DFT results

Q: What does HISS give for VMnInF6(11-20) [P312] (5.5 Å thin film) (remark: doubtful: the cells may differ in a second way, such as a distortion that only some of them made, so their differences needn't come from the stated change)?
A: The computed band gap is 4.68 eV.

Q: What does PBEsol+D3(BJ) give for Au3Na2KAsP [R3m] (remark: doubtful: it includes the strain energy of another functional's geometry)?
A: The energy of mixing from KNa2Au3As2 and KNa2Au3P2 in the R-3m structure is 0.833 meV/atom.

Q: What does r²SCAN+D4 give for Al7P5As2 [R3m]?
A: The computed widest gap near the Fermi level is 1.569 eV and the computed gap between filled and empty levels is 1.569 eV.

Q: What does MEAM (force field) give for neutral Ni_i in Ni [R-3m] (27-atom cell, chemical potentials of the pure elements)?
A: The formation energy is 5.60 eV.

Q: What does DFT (PBEsol) give for CdO(0001) [P6_3/mmc] (7.1 Å thin film)?
A: The surface energy is 0.56 J/m2.
Experimentally, CdO (Fm-3m) has a mean surface energy of 0.5 J/m² (rough surface enthalpy from heat of dissolution of powder, heat of solution calorimetry).

Task: estimate the hybrid DFT (HSE06) result for a neutral Sn vacancy (4-fold site) in Sn2Se3 [Cc] (30-atom cell, Se-rich) (remark: doubtful: it includes the strain energy of another functional's geometry).
Answer: formation energy 0.66 eV

Q: What does DFT (r2SCAN) give for a neutral S vacancy (site 2 of 3) in Al2S3 [C2/m] (60-atom cell)?
A: The mean outward shift of the defect site's first shell of neighbours is -0.119 Å and the largest shift of a host atom is 0.568 Å.

Q: What does r²SCAN+D3(BJ)-ATM give for Sc substituting for Ba in BaTiO3 [P21/m] (1 in 6)?
A: The substitution energy is 0.37 eV.

Q: What does PET-OMat-S (machine-learned potential) give for HgBa2Sb2 [Cmc2_1]?
A: The shear modulus (Hill average) is 14.53 GPa, the Young's modulus (Hill average) is 37.15 GPa, the Poisson's ratio (Hill average) is 0.279, the longitudinal speed of sound in a polycrystal is 2.783 km/s, the transverse speed of sound in a polycrystal is 1.542 km/s and the elastic Debye temperature is 150.7 K.

Task: estimate the r²SCAN+rVV10 result for Sn2ReMoS8 [P-6m2].
Answer: density of states within about 0.4 eV of the Fermi level 0.223 states/eV per atom

Q: What does DFT-LDA give for Al4Ni2PtCo(110) [P4mm] (10.2 Å thin film)?
A: The density of states within about 0.2 eV of the Fermi level is 0.528 states/eV per atom, the spin polarisation near the Fermi level is -5.99 % and the largest spin moment on one atom is 0.480 μB.

Q: What does hybrid DFT (HSE06) give for neutral V_Pd in PdSr2Ba2 [P4/mmm] (30-site supercell)?
A: The density of states within about 0.4 eV of the Fermi level is 0.748 states/eV per atom.